Calculated properties

Cr2F5 (C2/c, monoclinic) was studied in LDA, where its ΔHf equals -2.49 eV per atom.